| formula | symmetry | system | functional | remark | result |
|---|---|---|---|---|---|
| CaB5O8(OH)·H2O | P21/c, No. 14 | point defect F_O, crystallographic site 4e, x/a = 0.21, y/b = 0.07, z/c = 0.07 | DFT-HSE06 | - | trap level E_t − E_v (+1/-1) 3.94 eV; trap depth E_c − E_t (+1/-1) 3.39 eV |
| Ti6N5 | C2/m, No. 12 | (1 3 1) surface, terminated by Ti6N5 over Ti6N5 | DFT-r2SCAN | - | γ_surf 1.6 J m⁻² |
| high-temperature clinoenstatite (MgSiO3) | C2/c, No. 15 | point defect Si_Mg, crystallographic site 4e, x/a = 0, y/b = 0.1, z/c = 0.25 | r²SCAN with HSE06 band edges | further charges may be stable | 0–0 transition energy for hole capture starting from charge state +1 4.52 eV; lattice relaxation energy for hole capture by the +1 charge state 2.42 eV; mean phonon energy E_ph for capture of a hole by the +1 charge state 60 meV; lower limit of the Huang-Rhys parameter for hole capture at q = +1 40.7; classical barrier ΔE_b for non-radiative hole capture in the +1 charge state 0.45 eV; emission maximum assuming radiative hole capture by a center of charge +1 2.09 eV |
| BiF5 | I4/m, No. 87 | point defect V_F, Wyckoff position 8h (0.1, 0.3, 0), chemical potentials set by the host's decomposition phases | r²SCAN+rVV10 with HSE06 band edges | - | defect formation energy E^f for a mid-gap Fermi level 0.71 eV |
| Sc6Sb5Se | C2/m, No. 12 | (1 0 -1) surface, terminated by Sc6Sb5Se over Sc6Sb5Se | DFT-r2SCAN | - | vacuum work function 4.0 eV |
| SrTeO3 | P21/c | (001) surface, ending in O over Sr | DFT-r2SCAN | - | γ_surf 0.5 J m⁻² |
| MgGa2SiN4 | I-42m, No. 121 | Ga/Mg site exchange, charge: 0 | DFT-r2SCAN | - | site-exchange energy for two neighboring atoms 0.53 eV |
| SrRu2Zn2B | P4/mmm, No. 123 | (1 0 1) surface, terminated by RuB over Zn and, on the other side, terminated by Zn over SrRu | DFT-r2SCAN | - | surface energy γ̄ (mean of top and bottom surfaces) 1.55 J m⁻²; azimuthally averaged mean surface stress (tensile > 0) 1.1 N/m |
| GeSiO4 | P3121 | N on O's site, site 6c at 0.13 0.72 0.79 | DFT-HSE06 | - | trap level E_t − E_v (+1/0) 1.35 eV; donor ionization energy (+1/0) 5.16 eV; acceptor ionization energy (0/-1) 3.55 eV; trap depth E_c − E_t (0/-1) 2.95 eV |
| NaYRuH6 | F-43m, No. 216 | point defect Co_Ru, optimal growth conditions for forming the defect | r²SCAN with HSE06 band edges | further charges may be stable | defect formation energy ΔH_D,q (q = +3, E_F = E_V) -1.23 eV; defect formation energy ΔH_D,q (q = +2, E_F = E_V) -1.41 eV; defect formation energy ΔH_D,q (q = +1, E_F = E_V) -1.90 eV; defect formation energy ΔH_D,q (q = 0, E_F = E_V) 1.22 eV; defect formation energy ΔH_D,q (q = -1, E_F = E_V) 4.52 eV |
| MgNi6Si6 | P6/mmm, No. 191 | (10-11) surface, terminated by a half-occupied layer of Mg over Si | DFT-r2SCAN | - | γ_surf 1.4 J m⁻² |
| sapphire (Al2O3) | - | point defect Ge_Al | PBE0 | - | metastable trap level E_t − E_v (+1/0) 6.32 eV; metastable acceptor ionization energy (0/-1) 5.64 eV; metastable trap level E_t − E_v (-1/-2) 8.19 eV |
| P4ON6 | Pnnm, No. 58 | point defect C_N, Wyckoff 4g, x = 0.1, y = 0.14, z = 0, equilibrium with the decomposition phases | r²SCAN with HSE06 band edges | further charges may be stable | defect formation energy ΔH_D,q (q = 0, E_F = E_V) 2.04 eV; defect formation energy ΔH_D,q (q = -1, E_F = E_V) 4.25 eV |
| Zr5AgSn3 | P63/mcm | (10-10) surface, ending in Sn over Zr | DFT-r2SCAN | - | shift of the outer Sn atoms toward the vacuum, relative to the slab midplane 0.04 angstrom |
| LiSbF4 | P213, No. 198 | (1 0 0) surface, terminated by F over F, Sb and Li, from the bulk band edges | DFT-r2SCAN | - | ionisation energy 7.5 eV |
| BeGeN2 | Pna21, No. 33 | (0 1 0) surface, terminated by BeGeN2 over BeGeN2 | DFT-r2SCAN | - | γ_surf 2.1 J m⁻² |
| Bi8Te9 | R-3m, No. 166 | - | r²SCAN+rVV10 | - | N(E_F) with SOC 0.07 per eV per atom |
| Sc7GeS5 | Cmcm | (001) surface, ending in S over Sc, S and Sc and, on the other side, ending in Sc over S | DFT-r2SCAN | - | surface energy γ̄ (mean of top and bottom surfaces) 1.06 J m⁻²; azimuthally averaged mean surface stress (tensile > 0) 0.8 N/m |
| Lu5GaS9 | P-1, No. 2 | point defect Mg_Lu, Wyckoff site 2i, x = 0.25, y = 0.49, z = 0.01 | r²SCAN with HSE06 band edges | further charges may be stable | acceptor ionization energy (0/-1) 0.32 eV; trap depth E_c − E_t (0/-1) 2.44 eV |
| A15 Zr3Sn | - | (1 1 0) surface, terminated by Sn over Zr | DFT-r2SCAN | - | vacuum work function 4.7 eV |
| Ba10Cu5O17 | P-1, No. 2 | (0 0 1) surface, terminated by a half-occupied layer of Cu over O and BaO | DFT-r2SCAN | - | vacuum work function 3.6 eV |
| Li2AgGe | R-3m, No. 166 | (10-11) surface, terminated by Li over Ag and Ge | DFT-r2SCAN | - | vacuum work function 3.6 eV |
| NbW5 | Cmmm, No. 65 | (0 0 1) surface, terminated by 3 W over NbW2 | DFT-r2SCAN | - | vacuum work function 4.8 eV |
| B3 MgS | - | point defect H_i | DFT-HSE06 | - | trap level E_t − E_v (+1/-1) 2.58 eV; trap depth E_c − E_t (+1/-1) 1.94 eV |